Calculated properties

DFT-r2SCAN run on Ti4Zn3Al in No. 47 finished: total magnetic moment per atom = 0.00 Bohr magnetons per atom
DFT-r2SCAN run on CdInCrS4 in No. 74 finished: maximum on-site magnetic moment = 2.79 Bohr magnetons, net magnetization = 0.00 T, energy gain of the FM state over the most stable alternative spin configuration = -9 meV per magnetic atom
DFT-PBEsol run on Fe2Co3Ga in No. 164 finished: density = 8.90 g/cm^3, ΔE vs. competing phases = 1 meV per atom, DOS(E_F) = 0.35 per eV per atom
r2SCAN+rVV10 run on Y5Sb3 in No. 193, non-spin-polarized finished: density = 6.15 g/cm^3, atomization energy per atom = 4.88 eV/atom, DOS(E_F) = 0.851 per eV per atom